BaNdGaO4 (P212121), Mg substituting for Nd; DFT-HSE06 (remark: 4f levels left out); (+1/+2) level relative to the valence band maximum 0.53 eV; (+1/+2) level's depth below the conduction band minimum 4.95 eV; (-1/+1) level relative to the valence band maximum 1.04 eV; (-1/+1) level's depth below the conduction band minimum 4.43 eV